compound, space group, case, method, cell volume per atom [Å³ per atom]
Li2TaSbS6, #146, superlattice period 1 + 1, DFT-PBEsol, 19.1
Ga2SbAs, P-4m2, 3 + 3 superlattice, DFT-PBEsol, 25.5